First-principles data

When the (10-11) surface of rhombohedral Ti8CN4 (R-3m, rhombohedral) (terminated by half a plane of N, with 4 Ti beneath) is calculated with DFT-r2SCAN, the mean tensile surface stress (τ_11 + τ_22)/2 is 0.6 N/m. We ran DFT-r2SCAN on the (1 0 3) surface of tetragonal Ba2ScO4 (I4/mmm, tetragonal) (terminated by half a plane of ScO, with Ba beneath) and found that its mean tensile surface stress (τ_11 + τ_22)/2 is 0.3 N/m.